Simulation summary

When an O atom (bonded to 3 Ga; 2.12 Å from the defect) at an O vacancy (charge +2; the missing O was bonded to 1 In and 2 Ga; nearest metals In at 1.9 Å, Ga at 2.0 Å, Ga at 2.1 Å, In at 3.3 Å and In at 3.4 Å) in amorphous In-Ga-O with In:Ga = 1:2 is calculated with HSE06 on r2SCAN geometries (remark: such values missed their lab check; a learned potential made the glass; includes a lasting rearrangement of the glass; the sign means little, as η is near 1), the quadrupole coupling C_Q of ¹⁷O is 4.29 MHz. We ran B3LYP-D4/C-PCM on the first transition state in the aqueous cleavage of the Si-Si bond of SiH(SiH3)2-SiH3 (a cluster model of silicon) by HF with acetic acid (3 further explicit waters, etchant at 1 mol/L, its parts already together, associative path; at this point: Si-F forms and 3 H transfers) and found that its Si-Si distance (bond to the leaving group) is 2.409 Å, its magnitude of the imaginary frequency is 100 cm-1, its Si-F distance (forming bond) is 2.220 Å and its angle between the forming bond and the bond to the leaving group is 177 degrees. We ran r2SCAN+rVV10 on the etch step (*Si)2Si(OH)2 + H2O(g) → (*Si)Si(OH)3 + *SiH (H2O breaking the Si-Si back bond; once the site has reacted with 1 H2O) on Si0.5Ge0.5(100)(2×1) with two H per dimer (one on each atom) (central Si, starting bonds to O/O/Si/Si = 1.64/1.65/2.36/2.36 Å, dissociation of the 2.36 Å bond, 1.22 nm² per cell) (remark: one random arrangement of the alloy; so low a frequency is only rough) and found that its lower bound on the transition state's imaginary frequency is 87 cm-1. When an O atom (bonded to 2 In and 2 Zn; 3.70 Å from the defect) at an O vacancy holding one H (charge -1; as H on metal; the missing O was bonded to 4 In; nearest metals In at 1.9 Å, In at 2.0 Å, In at 2.3 Å, In at 2.3 Å and Ga at 3.5 Å) in amorphous In-Ga-Zn oxide (In:Ga:Zn = 3:1:2) is calculated with DFT-r2SCAN (remark: not checked against measurements; a learned potential made the glass; metals trap two of the electrons, and in HSE06 such forms are almost never as stable as charge +1; without the cell's charged background, about 0.2 eV higher per unit of positive charge; with the core hole its sign may differ), the initial-state O 1s binding-energy shift (relative to its element's mean in the defect-free film) is 0.05 eV and the initial-state O 1s binding-energy shift (relative to the same atom without the defect) is -0.16 eV. When Ag substituting for Sn (Ag_Sn) in tetragonal rutile tin(IV) oxide is calculated with DFT-HSE06 (remark: less sure for a partly filled d or f shell; a charge may not be stable; the host's gap may be too narrow), the transition level above valence band (-1/-2) is 2.79 eV and the transition level below conduction band (-1/-2) is 0.07 eV. We ran r2SCAN+rVV10 on Si2H6 adsorbed on 4H-SiC(0001), with one OH on each top Si atom (coverage 1.02 per nm², intact) (remark: an idealized termination) and found that its deformation energy of the surface is 0.01 eV, its deformation energy of the adsorbate is 0.05 eV, its interaction energy of the deformed adsorbate and surface is -0.35 eV and its nonlocal dispersion term of the adsorption energy is -0.22 eV. We ran r2SCAN-D4//ωB97X-D3(BJ) on dissociative ionization of gaseous CH3OO by electron impact to give O2 + CH3⁺ + 2 e⁻ (parent molecule: methylperoxyl radical) (remark: not checked against measurements) and found that its thermochemical threshold energy at 0 K is 11.21 eV. We ran HSE06 on r2SCAN geometries on a Zn atom (bonded to 5 O; 2.50 Å from the defect) at interstitial H (charge +1; as a hydroxyl; nearest metals Ga at 2.3 Å, Ga at 2.3 Å, Zn at 2.4 Å, Zn at 2.5 Å and In at 2.6 Å) in non-crystalline In–Ga–Zn oxide with [In]:[Ga]:[Zn] = 2:2:1 (remark: such values missed their lab check; a learned potential made the glass; includes a lasting rearrangement of the glass) and found that its quadrupole coupling C_Q of ⁶⁷Zn is -22.9 MHz. We ran DFT-PBEsol on a cluster of 2 Al atoms on the clean β-Mo2N(001) surface (most stable of the structures adsorbed flat) and found that its shortest Al-Al distance within the cluster is 2.87 Å, its shortest distance to a surface N atom is 1.93 Å, its net Bader charge on the cluster is 1.18 e, its net Hirshfeld spin moment on the cluster is 0.0 μB and its adhesion energy against the free cluster frozen in this shape (positive if bound) is 6.58 eV. We ran r2SCAN+rVV10//rev-vdW-DF2 on the reaction SiH2Cl2* → SiHCl2* + H* on Si-terminated C54-TiSi2(111) precovered with 8.8 Br per nm² (1.36 nm² cell) (remark: the same calculation in rev-vdW-DF2 missed its lab check on clean surfaces' barriers; the surface itself rearranges; the layer rearranges into a lower form than its reference; the layer has a lower arrangement that the search missed; counts from the reactant's rearranged layer; the top may be too high, as its layer is in a higher form than the reactant's; the search may have missed a lower arrangement of the layer; may include a further rebuilding of the surface; the layer is metastable) and found that its activation barrier from the adsorbed reactant is 2.09 eV. When Al5Ni2Zr (space group I4/mmm, no. 139) is calculated with r2SCAN with spin–orbit coupling + Boltzmann transport (remark: the same calculation in r2SCAN missed its lab check), the electron mean free path at 295 K, as ρλ over the phonon-limited resistivity (along a) is 12.2 nm, the electron mean free path at 295 K, as ρλ over the phonon-limited resistivity (along c) is 13.5 nm, the current-weighted electron mean free path at 295 K (along a) is 14.0 nm and the current-weighted electron mean free path at 295 K (along c) is 14.5 nm. When the reaction 2 As (top layer) → As2(g) + a dimer vacancy (desorption of a group V dimer) at the two atoms of one dimer (bare As and bare As) on clean In0.5Ga0.5As(001)-β2(2×4) (the dimer is a top one, 2.75 nm² cell) is calculated with RPBE//r2SCAN+rVV10 (remark: not checked against measurements; for the first to leave a perfect terrace; one random arrangement of the alloy), the reaction energy (to the separated products) is 2.25 eV. When the etch step *OH + *OH → *O + H2O(g) (H2O forming from OH and a neighbouring OH; once the site has reacted with 2 HCl) on bare MgO(100) (1.41 nm² cell) is calculated with r2SCAN+rVV10 (remark: not checked against measurements; a higher saddle may lie on the way; the initial surface may have a lower form; the saddle covers only a later part of the step), the activation barrier is 2.18 eV. We ran CCSD(T)//ωB97X-D3(BJ) on the gas-phase dissociation EtPO3H2 → CH3CH2P(O)OH + OH (parent molecule: ethylphosphonic acid) (remark: not checked against measurements) and found that its bond dissociation energy at 0 K is 5.15 eV. We ran LAK on r2SCAN geometries on an O atom (bonded to 2 In and 1 Ga; 2.82 Å from the defect) at interstitial H (charge -1; as H on metal; nearest metals In at 1.9 Å, In at 2.1 Å, In at 2.9 Å, In at 3.0 Å and Zn at 3.4 Å) in non-crystalline In–Ga–Zn oxide with [In]:[Ga]:[Zn] = 4:1:1 (remark: such values missed their lab check; a learned potential made the glass; usually not the lowest form at this charge) and found that its quadrupole coupling C_Q of ¹⁷O is 4.58 MHz. We ran r2SCAN ΔSCF on Al on Si's site in β-Si3N4 (space group P63/m) (charge -1, atom: Si with 4 N at 1.69 to 1.75 Å, 2.9 Å from the defect) (remark: such values missed their lab check; the frozen core may make Si's shifts 10 to 20% too large) and found that its core-level Si 2p binding-energy shift (relative to the perfect crystal) is -0.73 eV, its initial-state part of the Si 2p shift (relative to the perfect crystal) is -0.74 eV and its final-state (screening) part of the Si 2p shift (relative to the perfect crystal) is 0.01 eV. When the splitting of an adsorbed CCCC molecule into 2 C2 adspecies on Ru(10-15) is calculated with harmonic transition-state theory on RPBE//rev-vdW-DF2, the log10 of the forward rate constant in s⁻¹ (200 °C) is 8.0, the log10 of the forward rate constant in s⁻¹ (300 °C) is 9.0, the log10 of the forward rate constant in s⁻¹ (400 °C) is 9.7 and the log10 of the backward rate constant in s⁻¹ (300 °C, per site at unit coverages) is -1.8. We ran TASK on an O vacancy near the interface of SiO2 on Si3N4 (at a depth of 0.4 Å in amorphous SiO2 from interface 1, 2-fold coordinated by Si) (remark: one site in one model; not converged with the cell's size; the same calculation in HSE06 missed its lab check) and found that its effective correlation energy U (charge +1) is -0.62 eV. When gaseous Ru(OAc)2 (name: bis(acetato)ruthenium) is calculated with r2SCAN-D4//ωB97X-D3(BJ) (remark: not checked against measurements), the vertical ionization energy is 7.80 eV, the adiabatic ionization energy is 7.60 eV, the vertical electron affinity is 0.96 eV, the adiabatic electron affinity is 1.00 eV and the anion vertical detachment energy is 1.12 eV. We ran ωB97M(2) with measured sublimation enthalpies and rev-vdW-DF2's formation energy of the solid on the reaction Ni(Me-amd)2(g) + 3 SiH2I2(g) → NiSi(s) + 2 CH3NC(CH3)NCH2(g) + 2 SiHI3(g) + 3 H2(g) (Me-amd: N,N'-dimethylacetamidinate) (remark: the same calculation in ωB97M-V missed its lab check) and found that its reaction enthalpy at 298 K is 1.09 eV. We ran dielectric-dependent range-separated hybrid r2SCAN on Cu_i (intralayer) in free-standing monolayer 2H-MoTe2 (remark: such values missed their lab check) and found that its transition level above valence band (+1/0) is 0.78 eV, its transition level below conduction band (+1/0) is 1.13 eV, its transition level relative to the vacuum level (+1/0) is -4.62 eV, its transition level above valence band (0/-1) is 1.36 eV, its transition level below conduction band (0/-1) is 0.54 eV and its transition level relative to the vacuum level (0/-1) is -4.04 eV. When the aqueous equilibrium [Sn(H2O)5]²⁺ + H3SiO4⁻ ⇌ [Sn(H3SiO4)(H2O)3]⁺ + 2 H2O (ligand, in any protonation state: silicate) is calculated with r2SCAN-D4/SMD//B3LYP-D4 with 12 explicit outer waters (remark: the same calculation in ωB97M-V/SMD missed its lab check; the method's mean absolute error on like measurements is 1.9 log units), the log10 of the binding constant at 25 °C is 4.6. We ran r2SCAN+rVV10 on CdMe2 adsorbed on hydroxylated α-Al2O3(0001), with 15.3 bridging OH per nm² (coverage 0.73 per nm², intact) and found that its net Bader charge on the adsorbate is -0.01 e and its vacuum level shift on adsorption is 0.58 eV. When interstitial O near the interface of amorphous Al2O3 on amorphous InGaZn4O7 (1.4 Å into the amorphous Al2O3 from interface 2, bonded to 2 Al + 1 In at charge +1, bonded to 2 Al + 1 In at charge -2) is calculated with DFT-HSE06 (remark: one site in one model; a metastable level; the defect moves or rebonds away from this site; its depth differs with its charge; this method missed its lab check), the transition level above valence band of amorphous InGaZn4O7 (-1/-2) is 1.14 eV, the transition level below conduction band of amorphous InGaZn4O7 (-1/-2) is 1.33 eV, the transition level above valence band of amorphous Al2O3 (-1/-2) is 1.16 eV and the transition level below conduction band of amorphous Al2O3 (-1/-2) is 4.27 eV.